Cr3Pb in Pm-3n, on the lattice of Cr3Ga; DFT (PBEsol); magnetic moment: 0.00 μ_B/atom
SrCd2Si2 in P-3m1; PW91; electronic density of states near the Fermi level (within about 0.2 eV): 0.700 states/eV per atom
B2 RuNb in Pm3̄m; rev-vdW-DF2 (remark: doubtful: the cell is unstable against strain in DFT); elastic modulus C11: 138.2 GPa; elastic modulus C12: 298.7 GPa; elastic modulus C44: 72.29 GPa
ZrTaSi₂ in R3̄m; MACE-MPA-0 (machine-learned potential); minimum optical phonon frequency ω_min at the Γ point (imaginary modes negative): 133.9 cm^-1
Pb₂HfSr₃O₉ in Cmmm; DFT (PBEsol); V/N: 14.7 A^3/atom
SnSi₆Ge₇ in C2; DFT (PBE); calculated minimum direct band gap: 0.921 eV
Sn₂MnZr in Pmm2, FM state; DFT (PBEsol); magnetic moment: 0.70 μ_B/atom
Al₂SeS in P6̄m2; rev-vdW-DF2 (remark: without LO-TO splitting); highest optical phonon frequency at Γ: 476 cm^-1
bct Sn in I4/mmm; DFT (r2SCAN); electronic density of states near the Fermi level (within about 0.2 eV): 0.516 states/eV per atom; Fermi-surface average of vF: 15.71 10⁵ m/s; GH: 10.94 GPa; Young's modulus (Voigt–Reuss–Hill average): 30.63 GPa; elastic modulus C11: 60.44 GPa; elastic modulus C12: 39.40 GPa; vs experimental value: Sn (I41/amd): shear modulus = 20.8 GPa (polycrystal, rolled), Young's modulus = 53.94 GPa (polycrystal, 298 K)
Sc₂LuLaO₆ in I4̄2m; DFT (PBE); calculated energy band gap: 3.46 eV
ZnCd₂MgS₄ in Pm, +2.4% isotropic strain within the (001) plane; DFT (PBEsol); V/N: 23.3 A^3/atom
HfSn₂S₆ in P3̄m1, -2% isotropic strain within the (0001) plane; DFT (PBEsol); calculated energy band gap: 0.89 eV
Al₆N₅As in P3m1; PET-OMat-S (machine-learned potential); formation energy: -1.12 eV/atom
NiMgO₂ in C2/m, (001) in-plane biaxial strain of +1.5%, no out-of-plane cell relaxation; r2SCAN+rVV10; magnetic moment: 0.50 μ_B/atom
Al₈NiTiPt₂Co₄ in Imm2, +2% isotropic strain within the (001) plane; PET-MAD-S 1.6 (machine-learned potential); V/N: 13.2 A^3/atom
ZnMgO₂ in P3m1, +1.5% isotropic strain within the (0001) plane; DFT-LDA; E_strain: 3.104 meV/atom; average in-plane normal stress (+ tensile, − compressive): 2.814 GPa